Simulation summary

compound & space group & case & theory & work function Φ [eV] \\
\hline
TaCoAl2 & P4/mmm & (110) surface, 8.0 Å film & r2SCAN meta-GGA & 4.44 \\